Calculated properties

At the GGA-PBEsol level, BaHfO₂S (P4/mmm) shows a theoretical density of 7.112 g/cm^3, an average nearest-neighbor distance ⟨dNN⟩ of 2.358 Å, an a of 4.204 Å, a unit-cell parameter c of 5.018 Å and an average distance from the Hf site to its 4 nearest neighbors of 2.102 Å.
At the GGA-PBEsol level, C₂NbSi (P3m1) shows a theoretical density of 4.950 g/cm^3, an average nearest-neighbor distance ⟨dNN⟩ of 1.952 Å, an a of 3.195 Å, a unit-cell parameter c of 5.504 Å and an average distance from the Nb site to its 4 nearest neighbors of 2.075 Å.
At the GGA-PBE level, the Co-Pt compound CoPt (Pm3̄m) shows a theoretical density of 15.43 g/cm^3, an average nearest-neighbor distance ⟨dNN⟩ of 2.609 Å, an a of 3.012 Å and a minimum pair distance r_min around Pt sites of 2.609 Å. In experiments on CoPt (P4/mmm), the density is 15.5 g/cm³ (equiatomic permanent-magnet alloy).
According to r²SCAN, rock-salt MgSe (Fm-3m) has a theoretical density of 4.205 g/cm^3, an average nearest-neighbor distance ⟨dNN⟩ of 2.732 Å, an a of 5.464 Å and an average distance from the Se site to its 6 nearest neighbors of 2.732 Å. Experimentally, it has a density of 4.21 g/cm³ (rock salt) and a = 5.462 Å (rock salt).
At the GGA-PBEsol level, cubic perovskite potassium niobate shows a theoretical density of 4.719 g/cm^3, an average nearest-neighbor distance ⟨dNN⟩ of 2.158 Å, an a of 3.986 Å and a minimum pair distance r_min around Nb sites of 1.993 Å. As measured, KNbO3 (Pm-3m) has a density of 4.634 g/cm³ (cubic perovskite, calculated from crystal structure) and a = 4.007 Å (cubic perovskite).
According to GGA-PBE, strontium zirconate (P4mm) has a theoretical density of 5.186 g/cm^3, an average nearest-neighbor distance ⟨dNN⟩ of 2.183 Å, an a of 4.152 Å, a unit-cell parameter c of 4.213 Å and a minimum pair distance r_min around Zr sites of 2.019 Å. When SrZrO3 (Pnma) is measured, the density is 5.48 g/cm³.
According to DFT-LDA, AgBaFTe (P4/nmm) has a theoretical density of 7.105 g/cm^3, an average nearest-neighbor distance ⟨dNN⟩ of 2.715 Å, an a of 4.447 Å, a unit-cell parameter c of 9.261 Å and an average distance from the Ag site to its 4 nearest neighbors of 2.817 Å.
At the GGA-PBEsol level, the indium aluminum oxide In₃AlO₆ (R32) (ordered R3 structure with 38% unlike-atom pairs) shows a theoretical density of 6.666 g/cm^3, an average nearest-neighbor distance ⟨dNN⟩ of 2.013 Å, an a of 5.338 Å and a unit-cell parameter c of 28.31 Å.